{"compound": "gaseous c-C6H12", "system": "name: cyclohexane", "method": "binary-encounter-Bethe (BEB) theory on G0W0 levels//ωB97X-D3(BJ)", "remark": "not checked against measurements", "total electron-impact ionization cross section at 100 eV [Å²]": 16.6, "total electron-impact ionization cross section at 200 eV [Å²]": 13.0, "total electron-impact ionization cross section at 500 eV [Å²]": 7.54, "total electron-impact ionization cross section at 1000 eV [Å²]": 4.55}
{"compound": "gaseous Cl2", "system": "name: chlorine", "method": "binary-encounter-Bethe (BEB) theory on G0W0 levels//ωB97X-D3(BJ)", "remark": "not checked against measurements", "total electron-impact ionization cross section at 100 eV [Å²]": 6.45, "total electron-impact ionization cross section at 200 eV [Å²]": 4.97, "total electron-impact ionization cross section at 500 eV [Å²]": 2.84, "total electron-impact ionization cross section at 1000 eV [Å²]": 1.70}
{"compound": "gaseous MoO2ClI", "system": "name: chloroiododioxomolybdenum", "method": "binary-encounter-Bethe (BEB) theory on G0W0 levels//ωB97X-D3(BJ)", "remark": "not checked against measurements", "total electron-impact ionization cross section at 100 eV [Å²]": 14.8, "total electron-impact ionization cross section at 200 eV [Å²]": 11.8, "total electron-impact ionization cross section at 500 eV [Å²]": 7.00, "total electron-impact ionization cross section at 1000 eV [Å²]": 4.26}
{"compound": "gaseous PtCl3", "system": "name: platinum trichloride", "method": "binary-encounter-Bethe (BEB) theory on G0W0 levels//ωB97X-D3(BJ)", "remark": "not checked against measurements", "total electron-impact ionization cross section at 100 eV [Å²]": 15.7, "total electron-impact ionization cross section at 200 eV [Å²]": 12.3, "total electron-impact ionization cross section at 500 eV [Å²]": 7.21, "total electron-impact ionization cross section at 1000 eV [Å²]": 4.36}